DFT results

compound  case  method  result
the first intermediate in the aqueous cleavage of the Ge-N bond of GeF3-NHGe(OH)3 (a cluster model of the oxidised surface of a nitride of Ge) by HF  3 further explicit waters, etchant at 1 mol/L, associative path; at this point: adduct  ωB97M-V/SMD//B3LYP-D4  Ge(central)–N(leaving) Wiberg index 0.83; partial charge on the central Ge from IAO population analysis 1.85 e; leaving N atom charge (IAO) -1.09 e; WBI(Ge–O, new bond) 0.44
the fourth transition state in the aqueous cleavage of the Ge-N bond of GeF3-NHGe(OH)3 (a cluster model of the oxidised surface of a nitride of Ge) by H3PO4  3 further explicit waters, etchant at 1 mol/L, associative path; at this point: H transfer  ωB97M-V/SMD//B3LYP-D4  Ge(central)–N(leaving) Wiberg index 0.47; partial charge on the central Ge from IAO population analysis 1.81 e; leaving N atom charge (IAO) -0.88 e